DFT results

TiRuIrAl, thin (110)-oriented layer, roughly 11 Å in thickness, outermost Al sites occupied by In
functional: SG4
vacuum work function: 4.32 eV

Sr2PdCuAs4, (110) film, about 8 Å thick (on the ordered crystal's own axes), with Pt for the outermost Pd
functional: BEEF-vdW
vacuum work function: 4.00 eV

Ti2MnFe (space group Fm-3m), (110) surface, 4.1 Å film
functional: rev-vdW-DF2+SOC
remark: doubtful
vacuum work function: 4.42 eV

TaIr3 (space group R-3m), (0001) slab, 4.5 Å thick layer
functional: r2SCAN
vacuum work function: 4.87 eV